First-principles data

vacancy-compensated Gd-doped Pca2₁ HfO2, Gd on 6.25% of cation sites and vacancies on 1.56% of O sites, (111)-oriented film at -2% epitaxial strain, biaxial, one Hf30Gd2O63 special quasirandom structure, uniform switching in which polar layers become spacers and vice versa
functional: DFT-PBEsol
remark: not checked against measurements
barrier height for polarization switching: 56.1 meV per formula unit
energy offset of the reversed-polarization state from the starting state, without dopant migration: 19.7 meV per formula unit
spontaneous polarization Ps (half the switched charge along c): 53.3 μC cm⁻²

wurtzite-structure Al0.75Sc0.25N with 6.25% cation-site occupancy by zirconium and 2.08% charge-compensating metal-site vacancies, (0001) thin film, in-plane biaxial strain +1%, one Al32Sc12Zr3N48 quasirandom supercell, homogeneous ferroelectric switching along the path through the planar h-BN-like configuration
functional: DFT-PBEsol
remark: not checked against measurements
barrier height for polarization switching: 111.1 meV per formula unit
energy offset of the reversed-polarization state from the starting state, without dopant migration: 8.2 meV per formula unit
spontaneous polarization Ps (half the switched charge along c): 91.2 μC cm⁻²

Ga-Lu co-doped wurtzite AlN with 12.5% Ga and 12.5% Lu on the cation sites, σ = 0, Al36Ga6Lu6N48 SQS (one configuration), lowest path found for P reversal of 48 f.u., no constraint on the path
functional: DFT-PBEsol
remark: not checked against measurements
barrier height for polarization switching: 78.0 meV per formula unit

Zn-W co-doped wurtzite GaN with 12.5% Zn and 4.17% W on the cation sites, stress-free, single Ga40Zn6W2N48 special quasirandom structure, collective polarization reversal through the hexagonal-BN-like intermediate
functional: DFT (LDA)
remark: not checked against measurements
barrier height for polarization switching: 361.8 meV per formula unit
energy offset of the reversed-polarization state from the starting state, without dopant migration: 4.6 meV per formula unit
spontaneous polarization Ps (half the switched charge along c): 134.3 μC cm⁻²

vacancy-compensated La-doped Pca2₁ HfO2, La on 12.5% of cation sites and vacancies on 3.12% of O sites, (001) film, εxx = εyy = 0%, single SQS cell (Hf28La4O62), lowest unconstrained switching pathway found, 32 f.u. switched
functional: DFT-PBEsol
remark: not checked against measurements
barrier height for polarization switching: 74.9 meV per formula unit

ZrO2 (polar orthorhombic, No. 29) doped with Ga and V on 3.12% and 3.12% of the cation sites respectively, σ = 0, Zr30GaVO64 SQS (one configuration), lowest path found for P reversal of 32 f.u., no constraint on the path
functional: DFT (LDA)
remark: not checked against measurements
barrier height for polarization switching: 8.8 meV per formula unit

Be-Si co-doped wurtzite GaN with 12.5% Be and 12.5% Si on the cation sites, stress-free, single Ga36Be6Si6N48 special quasirandom structure, collective polarization reversal through the hexagonal-BN-like intermediate
functional: DFT-PBEsol
remark: not checked against measurements
barrier height for polarization switching: 440.7 meV per formula unit
energy offset of the reversed-polarization state from the starting state, without dopant migration: 1.6 meV per formula unit
spontaneous polarization Ps (half the switched charge along c): 139.7 μC cm⁻²

wurtzite AlN with Zn on 8.33% of the cation sites and Ti on 8.33% of the cation sites, (0001) film at -1% biaxial strain, one quasi-random Al40Zn4Ti4N48 cell, lowest unconstrained path found for polarization reversal in 48 formula units
functional: DFT-PBEsol
remark: not checked against measurements
barrier height for polarization switching: 86.1 meV per formula unit

HfO2 (polar orthorhombic, No. 29) doped with Y and V on 6.25% and 6.25% of the cation sites respectively, unstressed, a single quasi-random Hf28Y2V2O64 supercell, uniform P reversal in which polar and spacer layers trade places
functional: HSE06 on r²SCAN+rVV10 geometries
remark: not checked against measurements; may be too low, as this method's own top may lie elsewhere; another path to the same state is lower
barrier height for polarization switching: 12.6 meV per formula unit

wurtzite AlN with Mg on 6.25% of the cation sites and W on 2.08% of the cation sites, stress-free, one quasi-random Al44Mg3WN48 cell, lowest unconstrained path found for polarization reversal in 48 formula units
functional: DFT-r2SCAN
remark: not checked against measurements
barrier height for polarization switching: 73.4 meV per formula unit

GaN (wurtzite), Lu content 33.3% of cation sites, (0001) thin film, in-plane biaxial strain -1%, one Ga32Lu16N48 quasirandom supercell, homogeneous ferroelectric switching along the path through the planar h-BN-like configuration
functional: DFT (LDA)
remark: not checked against measurements
barrier height for polarization switching: 394.3 meV per formula unit
energy offset of the reversed-polarization state from the starting state, without dopant migration: 1.7 meV per formula unit
spontaneous polarization Ps (half the switched charge along c): 119.1 μC cm⁻²

vacancy-compensated La-doped Pca2₁ ZrO2, La on 6.25% of cation sites and vacancies on 1.56% of O sites, (111) film, εxx = εyy = +2%, single SQS cell (Zr30La2O63), lowest unconstrained switching pathway found, 32 f.u. switched
functional: DFT-r2SCAN
remark: not checked against measurements
barrier height for polarization switching: 34.9 meV per formula unit